Simulation summary

[LDA] ordered TiSi₀.₅Ge₀.₅ (Pmma, orthorhombic) (remark: without LO-TO splitting): top optical phonon = 417 cm⁻¹
[AM05] Al₄Ni₃Co (Im-3m, cubic): net moment = 0.1 μB per atom
[r²SCAN] Cu₂Ca₃O₄Cl₂ (I4/mmm, tetragonal), under uniaxial strain of +2.4% in the [001] direction: lattice constant a = 3.828 Å, lattice constant c = 22.05 Å, density = 3.928 g/cm³, mean distance to the nearest neighbour = 2.234 Å, shortest distance from Ca to its first shell of neighbours = 2.463 Å, longest distance from Ca to its first shell of neighbours = 2.494 Å [experiment: unstrained Cu2Ca3O4Cl2 (I4/mmm): a = 3.861 Å (powder)]
[LDA] ordered AuInS₀.₅Se₁.₅ (C2, monoclinic) (remark: doubtful): hole mass (harmonic mean over directions) = 0.351 m_e
[r²SCAN] Ni4GeSi3 (R3), +0.5% biaxial strain in the (0001) plane: volume = 12 Å³ per atom
[GGA-PBE] PbKBr₃ (Pm-3m, cubic), under an applied pressure of 2 GPa: volume = 39 Å³ per atom
[WC] Cd2Zn2S3Se (Pm): calculated smallest direct gap = 0.723 eV
[GGA-PBEsol] PdRbCsBr₅Cl (Imm2, orthorhombic) (remark: doubtful): hole mass (harmonic mean over directions) = 1.046 m_e
[LDA] MoNb₂Hf₂C₅ (R-3m, rhombohedral), cell parameters taken from Ta₂Nb₂MoC₅: density of states within about 0.2 eV of the Fermi level = 0.292 states/eV per atom
[GGA-PBEsol] ZrY₂O₅ (Pnma, orthorhombic), under uniaxial strain of +3% in the [001] direction: mean electron mass = 0.57 electron masses
[SevenNet-l3i5 (machine-learned potential)] NbZrHf₂O₈ (P-4m2, tetragonal): lowest optical phonon at the zone centre (negative if imaginary) = -31.91 cm⁻¹
[PBE+D3(BJ)] PbCdI4 (P3m1), +2.4% biaxial strain in the (0001) plane: volume = 40 Å³ per atom